Computed values

According to rVV10, ZnP₂O₄H₄ (Pmma, no. 51) has a computed widest gap near the Fermi level of 3.857 eV and a computed gap between filled and empty levels of 3.857 eV.

According to HSE06, K₂Ag₂ZrS₄ (C2, no. 5) has a computed widest gap near the Fermi level of 2.909 eV and a computed gap between filled and empty levels of 2.909 eV.

At the r²SCAN+D3(BJ)-ATM level, a Cl_O center (site 1 of 4) in α-Cu₂As₂O₇ (1 out of 28) (remark: not the ground state) shows a computed widest gap near the Fermi level of 0.686 eV and a computed gap between filled and empty levels of 0.000 eV.

According to DD-r²SCANH, a Te_Se center in ZrSn₂S₄Se₂ (C2/m, no. 12) (1 out of 12) has a computed widest gap near the Fermi level of 1.236 eV and a computed gap between filled and empty levels of 1.236 eV.

According to rev-vdW-DF2, a Hg_Zn center in Cd₂ZnSSe₂ (P3m1, no. 156) (1 out of 4) has a computed widest gap near the Fermi level of 0.425 eV and a computed gap between filled and empty levels of 0.425 eV.

According to DD-r²SCANH, a Cl_S center (site 1 of 3) in gamma-Li₃PS₄ (1 out of 16) has a computed widest gap near the Fermi level of 3.014 eV, a computed gap between filled and empty levels of 3.014 eV, a net spin moment of the cell of 1 μB and a largest spin moment on one atom of 0.299 μB.

According to LDA, Ac₂SH₄ (R3̄m, no. 166) has a computed widest gap near the Fermi level of 2.324 eV and a computed gap between filled and empty levels of 2.324 eV.

According to WC, SrGaSiH (P3m1, no. 156) has a computed widest gap near the Fermi level of 0.324 eV and a computed gap between filled and empty levels of 0.324 eV.

According to BLYP, an Y_Bi center in tetragonal zircon BiVO₄ (1 out of 6) has a computed widest gap near the Fermi level of 2.540 eV and a computed gap between filled and empty levels of 2.540 eV.

According to r²SCAN+D4, a neutral As-on-In antisite in In2Ga2AlAs5 (I-4m2) (30-atom cell) has a computed widest gap near the Fermi level of 0.460 eV and a computed gap between filled and empty levels of 0.460 eV.

At the HSE06 level, a Ti_Nb center (site 2 of 4) in VNb₄O₁₂ (P1, no. 1) (1 out of 8) shows a computed widest gap near the Fermi level of 2.643 eV, a computed gap between filled and empty levels of 2.643 eV, a net spin moment of the cell of 1 μB and a largest spin moment on one atom of 0.809 μB.

According to vdW-DF-cx, In₂Ga₃Al₃P₈ (Pm, no. 6) has a computed widest gap near the Fermi level of 1.373 eV and a computed gap between filled and empty levels of 1.373 eV.